Computed values

TiIr4Al3 (I4/mmm) by HSE06 (remark: doubtful: it relaxed to a cell whose proportions differ from the given one's by over 8%) => calculated band gap 0.0 eV
Ba2V2Se2OF2 (I4/mmm), under uniaxial strain of -0.75% in the [100] direction by HSE06 (remark: not the ground state) => V/N 19 Å^3/atom
InGa2Al3N6 (P3m1) by HSE06 => calculated minimum vertical band gap 2.610 eV
TiCoCuAl (Pmmm) by PET-OMat-S (machine-learned potential) (remark: without LO-TO splitting) => highest Γ-point phonon frequency 336 cm^-1
Cd4Al3GaAs4O4 (P1), at the lattice parameters of Mg4Al3GaAs4O4 by r²SCAN (remark: doubtful) => relative permittivity ε_r (electronic contribution, averaged over directions) 7.714, isotropically averaged refractive index n(λ → ∞) 2.777
Ca2BiBr (R-3m), +1% uniaxial strain along [0001] by HSE06 => V/N 34 Å^3/atom
Sr2CuZn (R3m), under uniaxial strain of +3.6% in the [11-20] direction by r2SCAN+SOC => calculated band gap 0.0 eV
CdHg4Zn3S8 (R3m) by PET-OMat-S (machine-learned potential) => modulus of rigidity (Hill average) 20.71 GPa, isotropic Young's modulus in the Voigt–Reuss–Hill (VRH) scheme 55.20 GPa, elastic stiffness coefficient c11 83.34 GPa, elastic stiffness coefficient c12 37.55 GPa, elastic stiffness coefficient c13 37.90 GPa, elastic stiffness coefficient c33 104.1 GPa
t-ZrO2, shear strain of +3% between the [100] and [001] directions by PBEsol => energy difference ΔE with respect to the unstrained lattice 1.035 meV per atom, shear stress component 0.996 GPa
Sr6Te2S3Se (C2) by MS0 (remark: doubtful: it includes the strain energy of another functional's geometry) => ΔH_f -2.1 eV/atom
KrH2 (P42/mnm) by r2SCAN+rVV10 (remark: without LO-TO splitting) => highest Γ-point phonon frequency 4425 cm^-1
In4AsP3 (Pm-3m), under uniaxial strain of -2% in the [110] direction by HSE06 (remark: without LO-TO splitting) => highest Γ-point phonon frequency 266 cm^-1
Ga3PAsSb (Cm) by PET-OMat-S (machine-learned potential) => modulus of rigidity (Hill average) 37.78 GPa, isotropic Young's modulus in the Voigt–Reuss–Hill (VRH) scheme 92.96 GPa, Poisson's ratio (Hill) 0.230, hardness (Vickers, empirical estimate) 5.705 GPa, aggregate compressional wave velocity V_P 4.690 km s⁻¹, polycrystalline transverse sound velocity 2.776 km s⁻¹
D03 Cu3Al by EAM (force field) => lowest zone-center optical phonon frequency (negative if imaginary) 160.9 cm^-1
Ti2C (P-3m1) by PBEsol (remark: without LO-TO splitting) => highest Γ-point phonon frequency 638 cm^-1
CdAl4As4Te (R3m) by PET-OMAD-S (machine-learned potential) => ΔH_f -0.4 eV/atom